formula & symmetry & theory & remark & mixing energy relative to Sr$_{2}$CuO$_{3}$ and Pb$_{2}$CuO$_{3}$ in the Immm structure [meV/atom] \\
\hline
SrPbCuO3 & C2/c & AM05 & doubtful: it includes the strain energy of another functional's geometry & -16.66 \\